Calculated properties

Crystal; System; Functional; Remark; Result
F at the bcc W Σ17 (530)[001] symmetric tilt grain boundary; one segregated atom for every 0.88 nm² of boundary; r²SCAN; "not checked against measurements; a lower, rearranged form isn't counted"; free-surface segregation energy, ΔE_seg^FS, relative to substitutional solute in bulk W, for the lowest-energy site on either fracture surface (negative = segregation favored) -7.10 eV
titanium segregated at the W(001)∥TiN(001) coincidence interface; area per solute 0.80 nm², supercell with 8:9 surface cells, rotation angle 45°, in-plane strains in TiN of -0.2% and -0.2%; r²SCAN; "not checked against measurements; an idealized interface, with no sites tried inside the TiN"; free-surface segregation energy of a solute from a substitutional site in bulk W to the W fracture surface (negative if bound) -0.99 eV